Calculated properties

| Crystal | System | Theory | Remark | Result |
|---|---|---|---|---|
| reaction AlH3(N(CH3)3)* → AlH2(N(CH3)3)* + H* on Al-terminated RuAl(100) precovered with 1.9 tmm per nm² | 1.07 nm² cell, tmm: trimethylenemethane | r²SCAN+rVV10//rev-vdW-DF2 | the same calculation in rev-vdW-DF2 missed its lab check on clean surfaces' barriers | barrier height from the adsorbed reactant to the transition state 1.02 eV; E_a,app (from the gas-phase reactant) -1.33 eV; change in transition-state energy from the clean surface, with both energies relative to the gas -0.01 eV |
| reaction Al(acac)(CH3)* → Al(acac)* + CH3* on Rh(211) | acac: acetylacetonate | optB88-vdW//rev-vdW-DF2 | the same calculation in rev-vdW-DF2 missed its lab check | barrier height from the adsorbed reactant to the transition state 0.13 eV |
| the reaction MoO(OH)* → Mo(OH)* + O* on Mo/N-terminated β-Mo2N(001) | - | RPBE//rev-vdW-DF2 | - | barrier height from the adsorbed reactant to the transition state 1.58 eV |
| reaction Al(iPr-amd)Cl2* → Al(iPr-amd)Cl* + Cl* on Al-terminated θ-CuAl2(001) | iPr-amd: N,N'-diisopropylacetamidinate | rev-vdW-DF2 | this method missed its lab check | barrier height from the adsorbed reactant to the transition state 0.32 eV; E_a,app (from the gas-phase reactant) -0.98 eV |
| the reaction CHC* → C2* + H* on Ni(111) | - | RPBE//rev-vdW-DF2 | - | barrier height from the adsorbed reactant to the transition state 1.35 eV |
| the reaction HCO* → CO* + H* on Mo(110) | - | r²SCAN+rVV10//rev-vdW-DF2 | the same calculation in rev-vdW-DF2 missed its lab check | barrier height from the adsorbed reactant to the transition state 0.69 eV |
| reaction Al(CH3)3* → Al(CH3)2* + CH3* on Al/Ni-terminated NiAl(110) precovered with 2.4 acac per nm² | 1.64 nm² cell, acac: acetylacetonate | r²SCAN+rVV10//rev-vdW-DF2 | the same calculation in rev-vdW-DF2 missed its lab check on clean surfaces' barriers | barrier height from the adsorbed reactant to the transition state 0.19 eV; E_a,app (from the gas-phase reactant) -0.58 eV |
| reaction Al(C2H5)(EtCp)* → Al(C2H5)* + (EtCp)* on Al/Ir-terminated IrAl(110) | - | rev-vdW-DF2 | this method missed its lab check | barrier height from the adsorbed reactant to the transition state 0.40 eV |
| decomposition of surface-bound Ru(cyclo-C(CHCH3)CHCHCHCH) to adsorbed Ru and adsorbed cyclo-C(CHCH3)CHCHCHCH on ruthenium (0001) | - | RPBE//rev-vdW-DF2 | the barrier may be too low, as DFT didn't follow the whole path | barrier height from the adsorbed reactant to the transition state 0.45 eV |
| reaction AlCpCl2* → AlCl2* + (Cp)* on Al/Co-terminated CoAl(110) | - | RPBE//rev-vdW-DF2 | may include the slab's own magnetism | barrier height from the adsorbed reactant to the transition state 0.42 eV; E_a,app (from the gas-phase reactant) -0.88 eV |
| the reaction AlH(N(CH3)3)* → AlH* + N(CH3)3* on Al/Rh-terminated RhAl(110) | - | RPBE//rev-vdW-DF2 | further bonds break past the saddle | barrier height from the adsorbed reactant to the transition state 1.15 eV |
| elementary step SiH3CH3* + * → CH3* + SiH3* on tetragonal WSi2(112) with Si termination | - | r²SCAN+rVV10//rev-vdW-DF2 | the same calculation in rev-vdW-DF2 missed its lab check | barrier height from the adsorbed reactant to the transition state 1.19 eV; E_a,app (from the gas-phase reactant) 0.87 eV |
| dissociation of Ta(N(CH3)2)* into Ta* and N(CH3)2* on Si-terminated TaSi2(10-12) | - | rev-vdW-DF2 | this method missed its lab check; the surface itself rearranges | barrier height from the adsorbed reactant to the transition state 1.22 eV |
| NO* → N* + O* on the Si-terminated C49-TiSi2(021) surface (a < c < b) | - | RPBE//rev-vdW-DF2 | the surface itself rearranges | barrier height from the adsorbed reactant to the transition state 0.08 eV |
| loss of iodine to the surface, cyclo[CH(SiI2)CHCHCHCH]* → cyclo[CH(SiI)CHCHCHCH]* + I*, on Ni-terminated δ-Ni2Si(100) (axes b < a < c) | - | rev-vdW-DF2 | this method missed its lab check | barrier height from the adsorbed reactant to the transition state 0.06 eV |
| Al(N(CH3)2)I2* → Al(N(CH3)2)I* + I* on the Al-terminated Al3Ti(110) surface | - | optB88-vdW//rev-vdW-DF2 | the same calculation in rev-vdW-DF2 missed its lab check | barrier height from the adsorbed reactant to the transition state 0.07 eV; E_a,app (from the gas-phase reactant) -2.63 eV |
| elementary step CHCHCHCH* → CHCHCH* + CH* on TiN(100) with mixed N/Ti termination | - | RPBE//rev-vdW-DF2 | - | barrier height from the adsorbed reactant to the transition state 2.40 eV |
| dissociation of adsorbed CH3CH into adsorbed CH3 and adsorbed CH on the Ru/Si-terminated (110) surface of CsCl-type RuSi | - | rev-vdW-DF2 | this method missed its lab check | barrier height from the adsorbed reactant to the transition state 1.11 eV |
| carbon-depositing step CHC* → CH* + C* on silicon-terminated Mo5Si3(110) | - | RPBE//rev-vdW-DF2 | the barrier may be far too high, as the path may not begin at the reactant's lowest pose | barrier height from the adsorbed reactant to the transition state 1.64 eV |
| H transfer from adsorbed CH2NH to the Mo/Si-terminated tetragonal MoSi2(110) surface to give CH2N* and H* | - | RPBE//rev-vdW-DF2 | - | barrier height from the adsorbed reactant to the transition state 1.38 eV; E_a,app (from the gas-phase reactant) 0.15 eV |
| Al(N(CH3)2)3Br* → Al(N(CH3)2)2Br* + N(CH3)2* on the Al-terminated Al3Ta(110) surface | - | r²SCAN+rVV10//rev-vdW-DF2 | the same calculation in rev-vdW-DF2 missed its lab check; the barrier may be too low, as DFT didn't follow the whole path | barrier height from the adsorbed reactant to the transition state 0.30 eV |
| SiF4(ads) → SiF3(ads) + F(ads) on Si-terminated NbSi2(10-12) | - | r²SCAN+rVV10//rev-vdW-DF2 | the same calculation in rev-vdW-DF2 missed its lab check | barrier height from the adsorbed reactant to the transition state 0.67 eV; E_a,app (from the gas-phase reactant) 0.40 eV |
| the reaction CHOH* → CH* + OH* on Al/Sc-terminated Al3Sc(111) | - | RPBE//rev-vdW-DF2 | - | barrier height from the adsorbed reactant to the transition state 0.41 eV |
| the reaction CH3CHCH* → CH3CCH* + H* on Co(0001) | - | RPBE//rev-vdW-DF2 | - | barrier height from the adsorbed reactant to the transition state 0.29 eV |